DFT results

| formula | system | functional | remark | d(Ru_mol···O_inh), shortest [Å] | height of the precursor's Ru relative to the undisturbed layer's topmost non-H atom [Å] | net Bader charge on the adsorbed molecule [e] |
|---|---|---|---|---|---|---|
| amorphous SiO$_2$ surface bearing 4.1 OH groups per nm² | RuO4 adsorbed on a full inhibitor layer of trimethoxy(propyl)silane (bound by Si(nPr)(OMe)3 + H* → SiC5H13O2* + CH4O; 2.8 per nm²), less one molecule per cell,, 1.45 nm² surface unit cell | r2SCAN+rVV10 | one patch of a glass that a learned potential made; the slab has a lower form | 3.17 | -2.1 | -0.06 |